First-principles data

Formula  Space group  Case  Method  Direction-averaged surface stress (tensile positive) [N/m]
BaCu<sub>2</sub>GeS<sub>4</sub>(10-12) surface  P3<sub>1</sub>21, #152  top layer CuS<sub>2</sub>, then Ge  r2SCAN  0.0
FePd<sub>3</sub>Pt<sub>4</sub>(101) surface  I4/mmm, #139  top layer a half-occupied layer of Fe, then Pt  r2SCAN  2.0
La<sub>3</sub>Ag<sub>4</sub>Si<sub>2</sub>(40-1) surface  C2/m, #12  top layer Ag, then AgSi  r2SCAN  0.7
Na<sub>2</sub>AgAs(001) surface  Cmcm, #63  top layer a half-occupied layer of Na<sub>2</sub>As, then Ag  r2SCAN  0.3
Ba<sub>2</sub>Yb(BO<sub>3</sub>)<sub>2</sub>Cl(001) surface  P2<sub>1</sub>/m, #11  top layer Ba, then Cl  r2SCAN  0.8
magnesium tetraboride (MgB<sub>4</sub>)  Pnma, #62  (100) surface plane, top layer MgB, then 2 B  r2SCAN  -2.1
KCuZrSe<sub>3</sub>(011) surface  Cmcm, #63  top layer Cu, then 2 Se  r2SCAN  0.3
Th<sub>2</sub>Au(211) surface  I4/mcm, #140  top layer Au, then Th  r2SCAN  1.3
MnGe<sub>2</sub>F<sub>6</sub>(001) surface  C2/c, #15  top layer F, then GeF<sub>2</sub>  r2SCAN+U  0.4
Ag2HgSiS4  I-42m  (110) surface, ending in half a plane of Ag over S  r2SCAN  0.4
Bi<sub>3</sub>PtO<sub>7</sub>(010) surface  C222<sub>1</sub>, #20  top layer a half-occupied layer of O, then 2 Bi, a half-occupied layer of O and 4 O  r2SCAN  1.4
PrCo2P2  I4/mmm  (103) surface, ending in Co over P  r2SCAN  1.2
TlBF4  Pnma  (101) surface, ending in Tl over 2 F  r2SCAN  0.2
C40 niobium digermanide(0001) surface  -  top layer NbGe<sub>2</sub>, then NbGe<sub>2</sub>  r2SCAN  2.7
C<sub>8</sub>H<sub>8</sub>Br<sub>2</sub>CoN<sub>2</sub>S<sub>2</sub>(10-1) surface  C2/c, #15  top layer Br, then 2 H  r2SCAN+rVV10  0.1
SrNi<sub>2</sub>B<sub>2</sub>(110) surface  Cmcm, #63  top layer SrNi<sub>2</sub>, then 2 B  r2SCAN  -0.1
Tb2MgGe2  P4/mbm  (110) surface, ending in half a plane of Mg over Tb  r2SCAN  0.9
TiSnO<sub>4</sub>(110) surface  I4<sub>1</sub>md, #109  top layer 2 O, then TiSn  r2SCAN  0.6
antifluorite potassium hexachloroplatinate(IV)  -  (111) surface plane, top layer KCl<sub>3</sub>, then Pt  r2SCAN+rVV10  0.1
MnAu  P4/mmm  (110) surface, ending in MnAu over MnAu  r2SCAN  1.8
BaSc<sub>2</sub>Bi<sub>2</sub>S(100) surface  P4/mmm, #123  top layer a half-occupied layer of ScBi<sub>2</sub>, then BaScS  r2SCAN+rVV10  0.9
BaAgScTe<sub>3</sub>(10-1) surface  P2<sub>1</sub>/m, #11  top layer Ba, then Te  r2SCAN+rVV10  -0.3
Cr5Se8  C2/m  (20-1) surface, ending in half a plane of Cr over 3 Se  r2SCAN  0.5
Mn<sub>3</sub>Co(011) surface  Immm, #71  top layer a half-occupied layer of Mn, then Mn and Co  r2SCAN  2.2
EuCuAs(10-12) surface  P6<sub>3</sub>/mmc, #194  top layer CuAs, then 2 Eu  r2SCAN  0.3
SrCaZnAs<sub>2</sub>(100) surface  Cmc2<sub>1</sub>, #36  top layer SrCaZnAs<sub>2</sub>, then SrCaZnAs<sub>2</sub>  r2SCAN+rVV10  0.1
LaRh<sub>3</sub>(10-11) surface  R-3m, #166  top layer a half-occupied layer of La, then Rh  r2SCAN  2.7
Rh<sub>2</sub>ZnGe(100) surface  Fm-3m, #225  top layer a half-occupied layer of ZnGe, then 2 Rh  r2SCAN  2.4
HgCdTe<sub>2</sub>(100) surface  P-4m2, #115  top layer a half-occupied layer of HgTe, then CdTe  r2SCAN+rVV10  0.2
Ca2MnVO6  P21/m  (12-1) surface, ending in half a plane of O over half a plane of O and O  r2SCAN+U  -0.2
Ca2MnTa2O8  C2/c  (100) surface, ending in half a plane of Mn over O  r2SCAN+U  -1.8
elpasolite Rb<sub>2</sub>KFeF<sub>6</sub>(100) surface  -  top layer a half-occupied layer of Rb, then F  r2SCAN+U  -0.2